tetragonal AgSO4 (100) [I-4], 5.9 Å thick film
functional: HSEsol
calculated bandgap: 0.00 eV

tetragonal CaAg3In intermetallic [I4mm], (100) surface plane, 6.2 Å thick film
functional: HISS+SOC
calculated bandgap: 0.00 eV

tetragonal ordered In0.8Ga0.2N [I-4], carbon substitutional on nitrogen (CN) (next to 4 In), site fraction 1/15
functional: HSE06
calculated E_LUMO − E_HOMO: 0.000 eV
total magnetization of the cell: 1 μ_B
maximum atom-resolved spin moment: 0.249 μ_B

α-UB2C
functional: rVV10
density of states N(E) averaged over approximately EF ± 0.4 eV: 1.004 states/eV per atom

HfSn2S2Se4, sheet
functional: r2SCAN
E_vac − E_CBM: 5.54 eV

Au3InSb2 [I4/mmm], (100) surface, 5.9 Å film
functional: r2SCAN+SOC
remark: doubtful: it includes the strain energy of another functional's geometry
surface energy per unit area: 0.65 J m-2

monoclinic Fe3Ir8 intermetallic [C2/m], (100) surface plane, 8.1 Å thick film
functional: r2SCAN
calculated bandgap: 0.00 eV

tetragonal MgPt2Al intermetallic [I4/mmm], (100) surface plane, 6.1 Å thick film
functional: LDA
E_vac − EF: 4.62 eV